crystal  case  functional  remark  ΔWF on adsorption [eV]
CCTBA adsorbate on a pristine tungsten(110) surface  coverage 0.67 per nm², intact  r2SCAN+rVV10  partly dissociated, with a bond stretched by over 18%  -0.09